Simulation summary

Calculations on B3 AlP with PBE yield a density of 2.299 g/cm³, a mean distance to the nearest neighbour of 2.387 Å, a lattice constant a of 5.512 Å and a mean distance from the Al site to its 4 nearest neighbours of 2.387 Å. Experiment gives it a density of 2.4 g/cm³ (cubic, 300 K) and a = 5.463 Å (298 K).
Calculations on hexagonal YN [P63/mmc, No. 194] with PBEsol yield a density of 5.099 g/cm³, a mean distance to the nearest neighbour of 2.303 Å, a lattice constant a of 3.989 Å, a lattice constant c of 4.864 Å and a shortest distance from Y to another atom of 2.303 Å. As measured, YN (Fm-3m) has a density of 5.89 g/cm³ (X-ray density).
Calculations on trigonal RuZr3Ni2Si3 [P3m1, No. 156] with PBE yield a density of 6.139 g/cm³, a mean distance to the nearest neighbour of 2.517 Å, a lattice constant a of 4.050 Å, a lattice constant c of 10.98 Å and a mean distance from the Ru site to its 8 nearest neighbours of 2.698 Å.
Calculations on trigonal SbBP2 [P-3m1, No. 164] with rev-vdW-DF2 yield a density of 4.582 g/cm³, a mean distance to the nearest neighbour of 2.125 Å, a lattice constant a of 3.235 Å and a mean distance from the P site to its 3 nearest neighbours of 2.097 Å.